DFT results

Q: What does vdW-DF3-opt2 give for AgCd2GaSe4 (I-42m, No. 121)?
A: The energy of formation is -0.5 eV per atom.

Task: estimate the r²SCAN result for NbTaMo4 (Cmmm, No. 65) (sheared by +1.5% between the [100] and [001] axes).
Answer: lowest optical phonon at the zone centre (negative if imaginary) 161.2 cm⁻¹